Q: What does HSE06 ΔSCF give for an added Sn atom (bonded to 6 O at 2.02 to 2.15 Å; 3.3 Å into the amorphous InGaZnO4 from the interface) at Sn on Ga's site (charge +1; 3.3 Å into the amorphous InGaZnO4 from the interface) in a stack of amorphous HfO$_{2}$ on an amorphous InGaZnO$_{4}$ substrate (remark: atoms' shifts narrowly missed their lab check; one small model of the interface; includes a wider rearrangement of the stack)?
A: The Sn 3d5/2 BE vs. amorphous InGaZnO$_{4}$ VBM (calibrated to one measured line) is 484.61 eV.

Q: What does HSE06 ΔSCF on r²SCAN+rVV10 geometries give for a Sn atom (in C6H18N3Sn; bonded to 3 N, and to F of the surface) of reacted Sn(NMe2)4 (split into C6H18FN3Sn (with F from the slab, with no bond to the surface) and C2H6N (on Si)) on Si(100)-(2×1), with one F on each dimer atom (coverage 0.85 per nm²) (remark: its lab check passed, but had no case like this; its calibration, in a metal, may not carry over; other products may be lower)?
A: The BE(Sn 3d5/2) relative to E$_{vac}$ of the surface prior to adsorption (single-line experimental calibration) is 492.70 eV.

Q: What does r²SCAN ΔSCF on r²SCAN+rVV10 geometries give for a Sn atom (in Br2HOSn; bonded to O and 2 Br, and to 3 O of the surface) of the adsorbed product of the step O-SnBr3* + H2O → O-SnBr2(OH)* + HBr (earlier: SnBr4 binds at O-H and loses Br as HBr) on amorphous InGaZnO4 with 6.9 OH per nm² (coverage 0.86 per nm²) (remark: its lab check passed, but had no case like this; one small patch, and a learned potential made the glass; the surface is metastable, as it has a lower form; its calibration, in a metal, may not carry over; the product may have lower forms)?
A: The BE(Sn 3d5/2) relative to E$_{vac}$ of the surface prior to adsorption (single-line experimental calibration) is 491.84 eV.